crystal  space group  case  method  result
MoSBr  F-43m  -  the Wannier-Mott model (on r²SCAN's masses and permittivity)  radius of the exciton by the Wannier-Mott model 6.2 Å; binding energy of the exciton by the Wannier-Mott model 0.154 eV
LuAlF6  R-3  gap: HSE06, wavelength: 589, thickness: 500  r²SCAN with independent particles and HSE06's gap  spread of the onset of absorption between polarisations 0.01 eV; absorption coefficient at 589 nm 0.00 per μm; electronic permittivity by independent particles 1.94; Abbe number 122.4